Calculations on an O atom (bonded to 1 In and 3 Zn; to 1 In and 2 Zn without the defect; 3.44 Å from the defect) at interstitial H (charge -1; as a hydroxyl; nearest metals Zn at 2.5 Å, In at 2.6 Å, In at 2.8 Å, Zn at 2.8 Å and In at 3.5 Å) in amorphous In-Zn-O with In:Zn = 1:1 with LAK on r²SCAN geometries (remark: such values missed their lab check; a learned potential made the glass; it may ionize in a larger cell; metals trap two of the electrons, and in HSE06 such forms are almost never as stable as charge +1; includes a lasting rearrangement of the glass) yield a ¹⁷O quadrupole coupling C_Q (eQV_zz/h) of 2.95 MHz.
Calculations on an O atom (bonded to 4 In at 2.12 to 2.39 Å) in amorphous In-Zn oxide (In:Zn = 5:1) (defect-free, quenched sample 3) with r²SCAN with semicore states (remark: such values missed their lab check; a learned potential made the glass; the sign means little, as η is near 1) yield a ¹⁷O quadrupole coupling C_Q (eQV_zz/h) of 2.66 MHz.
With r²SCAN with semicore states, we obtain for an O atom (bonded to 1 Ga and 2 Zn at 1.80 to 1.95 Å) in amorphous Ga-Zn-O with Ga:Zn = 1:2 (quenched structure 7, no defects) (remark: such values missed their lab check; a learned potential made the glass) a ¹⁷O quadrupole coupling C_Q (eQV_zz/h) of 4.97 MHz.
With r2SCAN, we obtain for an O atom (bonded to 3 In and 1 Ga; 2.97 Å from the defect) at an O vacancy (charge 0; the missing O was bonded to 2 In and 1 Ga; nearest metals In at 1.9 Å, In at 2.1 Å, Ga at 2.1 Å, In at 3.4 Å and In at 3.5 Å) in amorphous In-Ga-O with In:Ga = 3:1 (remark: such values missed their lab check; a learned potential made the glass; it may ionize in a larger cell) a ¹⁷O quadrupole coupling C_Q (eQV_zz/h) of -2.95 MHz and an EFG asymmetry parameter η of 0.49.
With HSE06 on r²SCAN geometries, we obtain for an O atom (bonded to 3 Ga; 3.71 Å from the defect) at an O vacancy (charge +2; the missing O was bonded to 3 In and 1 Ga; nearest metals In at 2.4 Å, In at 2.5 Å, In at 2.5 Å, Ga at 2.5 Å and Ga at 3.2 Å) in amorphous In-Ga-Zn oxide (In:Ga:Zn = 1:4:1) (remark: such values missed their lab check; a learned potential made the glass; includes a lasting rearrangement of the glass; the sign means little, as η is near 1) a ¹⁷O quadrupole coupling C_Q (eQV_zz/h) of -4.58 MHz.
With HSE06 on r²SCAN geometries, we obtain for an O atom (bonded to 2 In and 1 Zn; 2.59 Å from the defect) at interstitial H (charge -1; as a hydroxyl; nearest metals Zn at 2.5 Å, In at 2.6 Å, In at 2.6 Å, Ga at 2.6 Å and In at 2.9 Å) in amorphous In-Ga-Zn oxide (In:Ga:Zn = 3:1:1) (remark: such values missed their lab check; a learned potential made the glass; metals trap two of the electrons, and in HSE06 such forms are almost never as stable as charge +1; includes a lasting rearrangement of the glass) a ¹⁷O quadrupole coupling C_Q (eQV_zz/h) of 3.70 MHz.
Calculations on an O atom (bonded to 2 In and 2 Ga at 1.84 to 2.26 Å) in amorphous indium gallium zinc oxide with an atomic ratio of In:Ga:Zn = 3:2:1 (quenched structure 3, no defects) with r²SCAN with semicore states (remark: such values missed their lab check; a learned potential made the glass) yield a ¹⁷O quadrupole coupling C_Q (eQV_zz/h) of -2.13 MHz.
With r²SCAN with semicore states, we obtain for an O atom (bonded to 3 In and 1 Ga at 2.07 to 2.30 Å) in amorphous In-Ga-O with In:Ga = 2:1 (quenched structure 5, no defects) (remark: such values missed their lab check; a learned potential made the glass) a ¹⁷O quadrupole coupling C_Q (eQV_zz/h) of 2.72 MHz.
Calculations on an O atom (bonded to 1 In and 2 Ga; 2.91 Å from the defect) at an O vacancy (charge +2; the missing O was bonded to 2 Ga and 2 Zn; nearest metals Ga at 2.1 Å, Zn at 2.2 Å, Zn at 2.5 Å, Ga at 2.6 Å and Ga at 3.4 Å) in amorphous indium gallium zinc oxide with an atomic ratio of In:Ga:Zn = 1:2:1 with r2SCAN (remark: such values missed their lab check; a learned potential made the glass) yield a ¹⁷O quadrupole coupling C_Q (eQV_zz/h) of 4.93 MHz and an EFG asymmetry parameter η of 0.35.
With HSE06 on r²SCAN geometries, we obtain for an O atom (bonded to 1 Ga and 3 Zn; 3.43 Å from the defect) at interstitial H (charge -1; as a hydroxyl; nearest metals Ga at 2.3 Å, Zn at 2.3 Å, Zn at 2.6 Å, Zn at 2.7 Å and Zn at 2.8 Å) in amorphous In-Ga-Zn oxide (In:Ga:Zn = 1:3:6) (remark: such values missed their lab check; a learned potential made the glass; metals trap two of the electrons, and in HSE06 such forms are almost never as stable as charge +1) a ¹⁷O quadrupole coupling C_Q (eQV_zz/h) of 2.61 MHz.
With LAK on r²SCAN geometries, we obtain for an O atom (bonded to 2 Ga and 1 Zn; 2.34 Å from the defect) at interstitial H (charge +1; as a hydroxyl; nearest metals Zn at 2.4 Å, Ga at 2.4 Å, Ga at 2.6 Å, Zn at 2.6 Å and Ga at 2.8 Å) in amorphous Ga-Zn-O with Ga:Zn = 2:1 (remark: such values missed their lab check; a learned potential made the glass; includes a lasting rearrangement of the glass) a ¹⁷O quadrupole coupling C_Q (eQV_zz/h) of 5.66 MHz.
Calculations on an O atom (bonded to 4 In; 3.49 Å from the defect) at an O vacancy (charge +2; the missing O was bonded to 2 In and 1 Ga; nearest metals Ga at 2.2 Å, In at 2.5 Å, Ga at 2.5 Å, In at 2.9 Å and In at 3.5 Å) in amorphous In-Ga-O with In:Ga = 1:2 with r2SCAN (remark: such values missed their lab check; a learned potential made the glass) yield a ¹⁷O quadrupole coupling C_Q (eQV_zz/h) of -2.46 MHz and an EFG asymmetry parameter η of 0.70.